{"formula": "the transition state of the gas-phase ligand exchange AlH(CH3)2 + BBr3 → AlH(CH3)Br + BBr2CH3", "case": "singlet path", "xc": "ωB97X-D3(BJ)", "magnitude of the imaginary wavenumber [cm^-1]": 292, "Hirshfeld fragment charge (first reactant) [e]": -0.13}
{"formula": "the transition state of the gas-phase silylation NbH3Cp2 + SiH4 → NbH2(SiH3)Cp2 + H2", "case": "singlet path", "xc": "ωB97X-D3(BJ)", "magnitude of the imaginary wavenumber [cm^-1]": 1306, "hydrogen–silicon interatomic distance for the additional bond joining the reactants [angstrom]": 1.64, "Mayer bond order of the additional H–Si bond between the two reactants": 0.45, "Hirshfeld fragment charge (first reactant) [e]": 0.30}